First-principles data

AlFe$_{2}$B$_{2}$ MAB phase was studied in MACE-MPA-0 (machine-learned potential), where its lowest zone-center optical phonon frequency (negative if imaginary) equals 199.7 1/cm.

Within DFT (PBEsol), ThCr2Si2-type Ni$_{2}$LaAs$_{2}$ (-0.75% biaxial strain parallel to (001)) is found to have a volume of 16.6 A^3/atom.

Within DFT (r2SCAN), Ti2Ru6B (Fm-3m) is found to have a calculated density of 9.811 g/cm³, a mean distance to the closest neighbouring atom of 2.219 Å, a length of lattice vector a of 7.844 Å and an avg. NN distance at the Ti site (12 neighbors) of 2.775 Å.

Within DFT (PBEsol), Sc2B2AlN5 (R3m) (remark: without LO-TO splitting) is found to have a highest phonon wavenumber at q = 0 (without LO–TO splitting) of 819 1/cm.

NiAs-type SnCu (P63/mmc) was studied in TPSS, where its density of electronic states g(E) within roughly 0.2 eV on either side of the Fermi level equals 0.330 states/eV per atom and its Fermi velocity averaged over the Fermi surface equals 11.72 10⁵ m/s.

GeTe2 (Fdd2) (+1.5% biaxial strain in the (001) plane) was studied in hybrid DFT (HSE06), where its computed lowest direct bandgap equals 1.475 eV.

Within PET-MAD-S 1.6 (machine-learned potential), GaZnTiHf (#119) is found to have a compression modulus of 110 GPa.

Rb$_{6}$OTe$_{2}$ (#164) was studied in r2SCAN+D3(BJ)-ATM, where its E$_{f}$ equals -1.23 eV per atom.